Calculated properties

Task: estimate the HSE06 ΔSCF on r2SCAN+rVV10 geometries result for a surface Si atom (bonded to 3 Si, and to Si of the adsorbate; 0.3 Å below the adsorbate-free surface's top heavy atom; one of 3 alike) beside the adsorbed product of the step SiCl3* → SiCl2* + Cl* (earlier: Si2Cl6 dissociates at its bond to SiCl3; SiCl3 = trichlorosilyl) on clean Si(100)-p(2×2) surface with asymmetric dimers (coverage 0.85 × 10¹⁴ cm⁻²) (remark: its lab check passed, but had no case like this; the product may have lower forms).
Answer: EB(Si 2p3/2) (adsorbate-free surface E_vac = 0, calibrated to one experimental line) 104.63 eV and XPS chemical shift of Si 2p3/2 from the substrate component 0.34 eV

Task: estimate the HSE06 ΔSCF on r2SCAN+rVV10 geometries result for a surface Si atom (bonded to 3 N; 0.1 Å below the adsorbate-free surface's top heavy atom; one of 2 alike) beside reacted SiH4 (split into SiH3 (on N) and H (on Si)) on bare (10-10) face of beta-Si3N4 (coverage 0.76 × 10¹⁴ cm⁻²) (remark: its lab check passed, but had no case like this; other products may be lower).
Answer: EB(Si 2p3/2) (adsorbate-free surface E_vac = 0, calibrated to one experimental line) 108.62 eV and XPS chemical shift of Si 2p3/2 from the substrate component 1.19 eV